Calculated properties

According to CCSD(T) with measured sublimation enthalpies, the reaction Rh(acac)(cod)(g) + 21/2 O3(g) → Rh(s) + 11 CO2(g) + 2 CO(g) + 19/2 H2O(g) (acac: acetylacetonate, cod: 1,5-cyclooctadiene) has a reaction enthalpy ΔH at T = 298 K of -84.27 eV.